With r²SCAN + T-matrix and Boltzmann transport, we obtain for Ir on C's site in 4H-SiC [P63mc] (4H polytype, quasi-cubic (k) C site, charge +1, no free-carrier scattering, 1e20 defects/cm³) (remark: this method missed its lab check on dopants that give free carriers; the defect's scattering is probably a little low) an average defect scattering rate of 2 THz phonons from the force-constant difference alone of 0.12 ns⁻¹, an average defect scattering rate of 3 THz phonons from the force-constant difference alone of 0.68 ns⁻¹, an average defect scattering rate of 4 THz phonons from the force-constant difference alone of 4.9 ns⁻¹, an average defect scattering rate of 6 THz phonons from the force-constant difference alone of 85 ns⁻¹, an average defect scattering rate of 8 THz phonons from the force-constant difference alone of 110 ns⁻¹ and an average defect scattering rate of 12 THz phonons from the force-constant difference alone of 100 ns⁻¹.